Crystal	Space group	System	Method	Remark	Result
gaseous Mo(O)MeCl	-	name: chloro(methyl)oxomolybdenum	CCSD(T)//ωB97X-D3(BJ)	not checked against measurements	vertical ionization energy 9.22 eV; adiabatic ionization energy 8.39 eV; vertical electron affinity 1.50 eV; adiabatic electron affinity 1.63 eV; anion vertical detachment energy 1.64 eV
gaseous CHClI2⁺	-	doublet, rearranged, cation of: chlorodiiodomethane	ωB97X-D3(BJ)	-	zero-point energy 0.498 eV; lowest harmonic wavenumber 149 cm-1; highest harmonic wavenumber 3209 cm-1
junction of (110)-oriented bcc V with (111)-oriented fcc Cu	-	listed from the bottom up, matched at 5:6 surface cells, strained by up to 1.9%, each crystal's close-packed rows turned from the last one's by 19°	PBEsol + Landauer transport	the same calculation in r2SCAN missed its lab check; an idealized interface; its magnetic state is unsure	specific resistance 0.848 fΩ m²; mean electron reflection probability (incident from the lower V) 68.8 %; mean electron reflection probability (incident from the upper Cu) 41.6 %; Landauer conductance per area 0.6505 ×10¹⁵ S/m²
wurtzite GaN co-doped with Mg on 8.33% of cation sites and O on 8.33% of anion sites	-	stress-free, one quasi-random Ga44Mg4N44O4 cell, single domain	r2SCAN+rVV10	this method missed its lab check	piezoelectric constant d33 3.3 pm/V; piezoelectric constant d31 -1.7 pm/V; piezoelectric constant d15 -3.7 pm/V; piezoelectric constant d33,f of a clamped film (along c) 2.41 pm/V
gas-phase dissociative ionization e⁻ + SiH2Et → SiHEt⁺ + H + 2 e⁻	-	-	CCSD(T)//ωB97X-D3(BJ)	not checked against measurements	thermochemical threshold energy at 0 K 11.01 eV
zincblende GeSi	-	C-on-Ge substitution, ordered model, neutral	DFT-PBEsol	-	distance from C to Si (the 4 nearest Si) 2.02 Å; stretching force constant between C and Si (the 4 nearest Si) 5.0 eV/Å²
(0001)-oriented α-Al2O3 with a hydroxylated surface, 15.3 bridge-bonded OH per nm²	-	reaction O-H* + O-Si(OEt)3* → (O)2Si(OEt)2* + EtOH (later ligand exchange; following O-H* + Si(OEt)4 → O-Si(OEt)3* + EtOH; the grafted Si is bonded to one O of the surface), 1.37 nm² cell	ωB97M-V//r2SCAN+rVV10	r2SCAN+rVV10 missed its lab check on barriers	activation barrier 1.31 eV; reverse barrier (from the adsorbed products) 0.93 eV
the gas-phase dissociation AlH2(NH3) → AlH(NH3) + H	-	-	CCSD(T)//ωB97X-D3(BJ)	not checked against measurements	bond dissociation energy at 0 K 2.50 eV
the reaction Al(CH3)I2* → AlI2* + CH3* on Cu(111)	-	-	r2SCAN+rVV10//rev-vdW-DF2	this method puts whole depositions too far uphill	reaction energy (each species adsorbed separately) 1.02 eV
gas-phase reaction GaCp3 + H2O → GaCp2(OH) + CpH	-	-	PBE0-D3(BJ)	not checked against measurements	reaction enthalpy at 298 K -5.0 kJ/mol; reaction entropy at 298 K and 1 bar 28 J/(mol K)
isolated Zn adatom on free-standing graphene containing a Stone-Wales defect	-	-	rev-vdW-DF2 on r2SCAN+rVV10 geometries	the same calculation in r2SCAN+rVV10 missed its lab check	binding energy (at its deepest site, against the free atom, positive if bound) 0.17 eV; energy relative to the free atom (at the transition state for passing through) 5.79 eV; energy relative to an adatom on the pristine sheet (at its deepest site) -0.04 eV; energy relative to an adatom on the pristine sheet (at the transition state for passing through) 5.92 eV
a shorted capacitor of tetragonal (P4mm) PbZr0.5Ti0.5O3 (001) between Ag(001) electrodes	-	17 cation planes thick, ending in (Zr,Ti)O2, ordered alloy, fcc Ag strained to fit the film, abrupt single-domain model	HSE06 band edges on the r2SCAN+rVV10 line-up	this method missed its lab check; sensitive to the k-mesh; a band edge is near the Fermi level in r2SCAN+rVV10, so carriers may spill into the film	electron barrier (interface that the polarization points away from) 2.10 eV; electron barrier (interface that the polarization points toward) 0.51 eV; hole barrier (interface that the polarization points away from) 1.45 eV; hole barrier (interface that the polarization points toward) 3.04 eV
splitting off of C from adsorbed CCCC, leaving adsorbed CCC, on Si-terminated tetragonal MoSi2(112)	-	-	harmonic transition-state theory on RPBE//rev-vdW-DF2	the surface itself rearranges	log10 of the backward rate constant in s⁻¹ (300 °C, per site at unit coverages) 0.8
ZnO (zinc monoxide)	P63mc	wurtzite structure, in shear on (11-22) along [-1-123], other stresses relaxed	RPBE	not checked against measurements	engineering shear strain at the peak stress 24.5 %
non-crystalline In–Ga–Zn oxide with [In]:[Ga]:[Zn] = 5:1:6	-	interstitial H (charge 0; with a neutral H atom or a hole on O)	HSE06 on r2SCAN geometries	not checked against measurements; a learned potential made the glass; such forms are almost never the stable ones; most sites ionize in HSE06	standard deviation of the whole ESR pattern from In, Ga and H hyperfine splittings (mean over 10 sites) 18.0 mT; standard deviation of the whole ESR pattern from In, Ga and H hyperfine splittings (lowest of 10 sites) 9.5 mT; standard deviation of the whole ESR pattern from In, Ga and H hyperfine splittings (highest of 10 sites) 27.1 mT; scatter (1σ) of the standard deviation of the whole ESR pattern from In, Ga and H hyperfine splittings (over 10 sites) 5.4 mT
aqueous conversion of [Hf(O2)(OH)3(H2O)2]⁻ (distorted pentagonal bipyramidal, singlet, ligand bound by 2 O) to [Hf(HO2)(OH)4(H2O)]⁻ (octahedral, singlet, ligand bound by 1 O, protonated at O)	-	balanced by liquid water; ligand, in any protonation state: peroxide	ωB97M-V/SMD//B3LYP-D4 with no outer waters	not checked against measurements	standard Gibbs energy change at 25 °C 5.9 kJ/mol